Simulation summary

MN12-SX run on FeSi-type RuSi, silicon-site nickel, 1 in 16 (remark: doubtful: a hybrid seldom loses a moment, so this one has probably kept a false state from its start) finished: calculated ε(lowest unoccupied) − ε(highest occupied) = 0.164 eV, total spin moment m_s of the cell = 0.000 Bohr magnetons, largest single-site spin moment (m_max) = 1.051 Bohr magnetons
HSE06 run on InAl5N6 (No. 156), neutral vacancy on the indium sublattice, 48-atom cell finished: calculated ε(lowest unoccupied) − ε(highest occupied) = 0.000 eV